| Formula | Space group | Case | Functional | Remark | Result |
|---|---|---|---|---|---|
| intermetallic Cu<sub>2</sub>IrGa | #123 | - | DFT-HSE06 | without LO-TO splitting | ω<sub>max</sub>(Γ) 231 cm-1 |
| intermetallic Au<sub>2</sub>AgIn<sub>2</sub>Sn | #115 | (001) biaxial strain, ε = -1.5% | PET-OMAD-S (machine-learned potential) | - | cell volume per atom 22.5 Å3/atom |
| MgAg<sub>2</sub>SiS<sub>4</sub> | #121 | - | SevenNet-l3i5 (machine-learned potential) | - | K<sub>0</sub> 57 GPa |
| lanthanum carbide (LaC) | #217 | - | DFT-HSE06 | - | density of states N(E) averaged over approximately E<sub>F</sub> ± 0.2 eV 0.526 states/eV per atom |
| 1:2 ordered perovskite barium calcium tantalate | - | - | DFT-r2SCAN | - | frequency of the lowest Γ-point optical mode (negative values denote imaginary frequencies) 70.91 cm-1 |
| intermetallic ZrAgGa | #12 | - | r2SCAN+D3(BJ)-ATM | - | formation enthalpy -0.35 eV/atom |
| intermetallic SrMgAl<sub>2</sub> | #160 | - | optB88-vdW | - | density of states N(E) averaged over approximately E<sub>F</sub> ± 0.2 eV 0.568 states/eV per atom; mean Fermi velocity ⟨v<sub>F</sub>⟩ 5.032 10⁵ m/s |
| intermetallic RuPt<sub>4</sub> | #87 | - | DFT-HSE06 | without LO-TO splitting | ω<sub>max</sub>(Γ) 183 cm-1 |
| WZrS<sub>2</sub>Se<sub>2</sub> | #156 | (0001) biaxial strain, ε = +1.6% | optB88-vdW | without LO-TO splitting | ω<sub>max</sub>(Γ) 366 cm-1 |
| Pb4SSe2Te | P4/mmm | - | DFT-HSE06 | - | computed band-gap energy 0.51 eV |
| intermetallic NbPd<sub>2</sub> | #71 | - | DFT-PBEsol | - | density of states N(E) averaged over approximately E<sub>F</sub> ± 0.2 eV 0.610 states/eV per atom; mean Fermi velocity ⟨v<sub>F</sub>⟩ 5.574 10⁵ m/s; isotropically averaged Drude plasma energy 6.052 eV; direction-averaged resistivity scaling figure of merit (ρ<sub>0λ</sub>) 8.168 10⁻¹⁶ Ω m² |
| actinium thallium selenide (AcTlSe<sub>2</sub>) | #166 | - | DFT-r2SCAN | - | static dielectric constant 19.9 |